Formula & Case & Method & Remark & Result \\
\hline
O dangling bond (backed by one Al and one H) with F in place of the O near the interface of amorphous Al2O3 on monolayer WSe2 & 0.8 Å from interface 2 on the amorphous Al$_2$O$_3$ side & r2SCAN+rVV10 & one site in one model; includes a wider rearrangement of the stack; its depth differs with its charge; not checked against measurements & passivation reaction energy (negative if exothermic) exchanging atoms with F2 molecules and O2 molecules (Fermi level at mid-gap of monolayer WSe2) -1.82 eV \\
O dangling bond (backed by three Hf) with F in place of the O near the interface of amorphous HfO2 on monolayer MoS2 & 2.0 Å from interface 1 on the amorphous HfO$_2$ side & HSE06+D3(BJ) & one site in one model; not checked against measurements & passivation reaction energy (negative if exothermic) exchanging atoms with F2 molecules and O2 molecules (Fermi level at mid-gap of monolayer MoS2) -2.26 eV \\
an O dangling bond (backed by two Al) with F in place of the O near the interface of amorphous Al2O3 on monolayer MoS2 & 1.7 Å into the amorphous Al2O3 from interface 1 & HISS & one site in one model; not checked against measurements & passivation reaction energy (negative if exothermic) exchanging atoms with F2 molecules and O2 molecules (Fermi level at mid-gap of monolayer MoS2) -2.95 eV \\